Computed values

GGA-PBEsol predicts that triclinic In₂AgCuSe₂Te₂ (P1) (applied [010]–[100] shear of +2.25%) (remark: without LO-TO splitting) has a highest optical phonon frequency at Γ of 201 cm^-1. r²SCAN predicts that tetragonal Zn₄MgTe₅ (I4̄) has a ΔEf of -0.65 eV atom⁻¹. r²SCAN gives tetragonal Cu₄Zr₆TiSc (I4mm) ((001) in-plane biaxial strain of +1.2%) a perpendicular strain ε⊥ along the (001) normal of -1.372 %. GGA-PBEsol gives orthorhombic Co₂Mo (Cmcm) (20 GPa) a softest optical mode frequency at q = 0 (negative if unstable) of 140.7 cm^-1. PET-OMat-S+D3(BJ) (machine-learned potential) predicts that monoclinic AlGaIn₃N₅ (Cm) has a V/N of 13.6 A^3/atom. HISS gives tetragonal SnSc₂ZnN₄ (I4̄) a calculated electronic band gap of 4.16 eV. Stillinger-Weber (force field) gives trigonal Zn₄Cd₂S₃Se₃ (P3m1) ((101̄0) in-plane biaxial strain of -0.5%) an energy difference ΔE with respect to the unstrained lattice of 0.481 meV atom⁻¹ and an average in-plane stress (tensile positive) of -0.668 GPa. r²SCAN predicts that hexagonal Nb₄SiGeC₂ (P6̄m2) has a ΔEf of -0.63 eV atom⁻¹. GGA-PBEsol gives tetragonal GaCd₂CuSe₄ (I4̄) (with the lattice vectors of CuCd₂GaS₄) (remark: without LO-TO splitting) a highest optical phonon frequency at Γ of 305 cm^-1. WC gives trigonal Bi₂Ni₂LaBa (P3̄m1) a calculated electronic band gap of 0.00 eV. HSE predicts that ScGaN2 (P3m1) has a calculated electronic band gap of 3.44 eV. GGA-PBEsol predicts that tetragonal SnGaMg₅ (P4/mmm) has a softest optical mode frequency at q = 0 (negative if unstable) of 77.85 cm^-1, a basal-plane ρe-ph at room temperature of 17.06 μΩ-cm, a phonon-induced electrical resistivity in the c direction at room temperature of 17.12 μΩ-cm, an electron-phonon coupling constant λ of 0.406 and an electron mean free path λ (300 K) of 10.77 nm. DFT-LDA predicts that rhombohedral IrBaBr₆ (R3̄m) has a V/N of 27.4 A^3/atom. GGA-PBEsol predicts that tetragonal AlFeRh₂ (P4/mmm) (remark: without LO-TO splitting) has a highest optical phonon frequency at Γ of 319 cm^-1. r²SCAN gives trigonal Al₈La₃Ba (P3m1) a basal-plane ρe-ph at room temperature of 77.29 μΩ-cm, a phonon-induced electrical resistivity in the c direction at room temperature of 72.55 μΩ-cm, an electron-phonon coupling constant λ of 0.695 and an electron mean free path λ (300 K) of 2.889 nm. HSE gives SiGe7 (P-4m2) (-2% uniaxial strain along [110]) a strain averaged over the two transverse directions of 0.543 %.